DFT results

reaction WBr5(g) + 9/2 SiH3CH3(g) → WSi2(s) + 5/2 SiBr2(g) + 27/4 H2(g) + 9/2 CH3(g); RPBE//rev-vdW-DF2 (remark: this method missed its lab check, putting depositions too far uphill); reaction energy without zero-point or thermal corrections: 8.72 eV; free energy of reaction, ΔGr, at 200 °C and a partial pressure of 1 bar for each gas: 2.81 eV; free energy of reaction, ΔGr, at 300 °C and a partial pressure of 1 bar for each gas: 1.75 eV; free energy of reaction, ΔGr, at 400 °C and a partial pressure of 1 bar for each gas: 0.69 eV
reaction 1/2 [NiCl2]2(g) + 8 SiH2Cl2(g) → NiSi2(s) + 6 SiHCl3(g) + 5 H2(g); RPBE//rev-vdW-DF2 (remark: this method missed its lab check, putting depositions too far uphill); reaction energy without zero-point or thermal corrections: -3.04 eV; free energy of reaction, ΔGr, at 200 °C and a partial pressure of 1 bar for each gas: -3.87 eV; free energy of reaction, ΔGr, at 300 °C and a partial pressure of 1 bar for each gas: -4.00 eV; free energy of reaction, ΔGr, at 400 °C and a partial pressure of 1 bar for each gas: -4.15 eV
IrSi(s) formation via IrF6(g) + 4/5 Si2H6(g) → IrSi(s) + 3/5 SiHF3(g) + 21/5 HF(g); r2SCAN+rVV10//rev-vdW-DF2 (remark: this method missed its lab check, putting depositions too far uphill); reaction energy without zero-point or thermal corrections: -10.11 eV; free energy of reaction, ΔGr, at 200 °C and a partial pressure of 1 bar for each gas: -11.81 eV; free energy of reaction, ΔGr, at 300 °C and a partial pressure of 1 bar for each gas: -12.20 eV; free energy of reaction, ΔGr, at 400 °C and a partial pressure of 1 bar for each gas: -12.59 eV
reaction Co(Me-amd)2(g) + Al(CH3)3(g) → CoAl(s) + 2 CH3CN(g) + 5/2 C2H4(g) + 2 HCN(g) + 9/2 H2(g), Me-amd: N,N'-dimethylacetamidinate; optB88-vdW//rev-vdW-DF2 (remark: this method missed its lab check, putting depositions too far uphill); reaction energy without zero-point or thermal corrections: 5.17 eV; free energy of reaction, ΔGr, at 200 °C and a partial pressure of 1 bar for each gas: -1.56 eV; free energy of reaction, ΔGr, at 300 °C and a partial pressure of 1 bar for each gas: -2.71 eV; free energy of reaction, ΔGr, at 400 °C and a partial pressure of 1 bar for each gas: -3.86 eV
reaction Cu(P(CH3)3)(acac)(g) + 34 Al(CH3)2Cl(g) → CuAl2(s) + 15 AlH(CH3)2(g) + 17 Al(CH3)Cl2(g) + P(CH3)3(g) + CH2CCHCCH(g) + 3/2 C2H2(g) + 2 CO(g) + 16 CH3(g), acac: acetylacetonate; r2SCAN+rVV10//rev-vdW-DF2 (remark: this method missed its lab check, putting depositions too far uphill); reaction energy without zero-point or thermal corrections: 49.92 eV; free energy of reaction, ΔGr, at 200 °C and a partial pressure of 1 bar for each gas: 34.31 eV; free energy of reaction, ΔGr, at 300 °C and a partial pressure of 1 bar for each gas: 31.79 eV; free energy of reaction, ΔGr, at 400 °C and a partial pressure of 1 bar for each gas: 29.25 eV
reaction Pt(CH3)2(cod)(g) + 2 SiH3Cl(g) → PtSi(s) + SiCl2(g) + 4 C2H2(g) + 5 H2(g) + 2 CH3(g), cod: 1,5-cyclooctadiene; RPBE//rev-vdW-DF2 (remark: this method missed its lab check, putting depositions too far uphill); reaction energy without zero-point or thermal corrections: 11.63 eV; free energy of reaction, ΔGr, at 200 °C and a partial pressure of 1 bar for each gas: 4.01 eV; free energy of reaction, ΔGr, at 300 °C and a partial pressure of 1 bar for each gas: 2.67 eV; free energy of reaction, ΔGr, at 400 °C and a partial pressure of 1 bar for each gas: 1.32 eV
reaction Ru(acac)2(CO)2(g) + 8/3 SiH2I2(g) → RuSi(s) + SiI4(g) + 2 CH3CHO(g) + 4/3 CH3CCH(g) + 2/3 SiI2(g) + 4 CO(g) + 3 H2(g), acac: acetylacetonate; RPBE//rev-vdW-DF2 (remark: this method missed its lab check, putting depositions too far uphill); reaction energy without zero-point or thermal corrections: 6.16 eV; free energy of reaction, ΔGr, at 200 °C and a partial pressure of 1 bar for each gas: -0.50 eV; free energy of reaction, ΔGr, at 300 °C and a partial pressure of 1 bar for each gas: -1.73 eV; free energy of reaction, ΔGr, at 400 °C and a partial pressure of 1 bar for each gas: -2.95 eV
RuCl4(g) + 4 SiH(CH3)3(g) → Ru(s) + 4 SiCl(CH3)3(g) + 2 H2(g); RPBE//rev-vdW-DF2 (remark: this method missed its lab check, putting depositions too far uphill); reaction energy without zero-point or thermal corrections: -5.30 eV; free energy of reaction, ΔGr, at 200 °C and a partial pressure of 1 bar for each gas: -5.64 eV; free energy of reaction, ΔGr, at 300 °C and a partial pressure of 1 bar for each gas: -5.70 eV; free energy of reaction, ΔGr, at 400 °C and a partial pressure of 1 bar for each gas: -5.76 eV